First-principles data

amorphous InGaZnO4, In atom (neighbours O at 2.08, 2.12, 2.18, 2.19 and 2.24 Å; nearest metal Zn at 3.24 Å; 4.14 Å from the defect) at an O vacancy (charge +1; the missing O was bonded to 2 In, 1 Ga and 1 Zn; nearest metals In at 1.8 Å, In at 2.1 Å, Ga at 2.1 Å, Zn at 2.7 Å and In at 3.1 Å) | HSE06 on r2SCAN geometries (remark: not checked against measurements; a learned potential made the glass; this method's Ga and In couplings were 30 to 70% too small in two measured radicals; the isotropic part lacks core polarization) | isotropic part of the ¹¹⁵In hyperfine tensor: 76.7 MHz | principal value of A(¹¹⁵In) with the smallest magnitude: 75.7 MHz | ¹¹⁵In A-tensor principal value (middle by absolute value): 76.1 MHz | strongest principal hyperfine coupling to the indium-115 nucleus: 78.4 MHz
hydroxylated (101) surface of α-cristobalite SiO2, 4.9 OH nm⁻², all single silanols, reaction O-H* + SiMe3(OMe) + H2O → O-SiMe3* + MeOH + H2O (first ligand exchange), 1.63 nm² cell | rev-vdW-DF2//r2SCAN+rVV10 (remark: not checked against measurements) | co-adsorption energy of the two molecules in the initial state, with negative values meaning binding: -1.46 eV | reaction energy with both reactants and products at infinite separation: -0.35 eV | reaction energy from separated reactants to separated products, best site found: -0.42 eV | reaction energy from separated reactants to adsorbed products, before desorption: -1.42 eV | overall ΔE for desorbing the two volatile by-products: 1.06 eV